DFT results

Σ29 (730)[001] symmetric tilt grain boundary in bcc Ta by r2SCAN meta-GGA -> minimum Ta-Ta internuclear distance 2.59 Å